First-principles data

With rev-vdW-DF2, we obtain for Ge2SeTe (#8) (+1.5% uniaxial strain along [010]) a theoretical band gap of 0.31 eV.